{"compound": "molybdenum phosphide (MoP)", "space_group": "#187", "system": "Fe(P) defect", "method": "r²SCAN", "Bader charge on Fe [e]": 0.10, "μ(Fe) [Bohr magnetons]": 2.85, "relaxation volume ΔV_rel [Å3]": 2.1, "nearest Fe–Mo separation [Å]": 2.52, "nearest Fe–P separation [Å]": 3.12}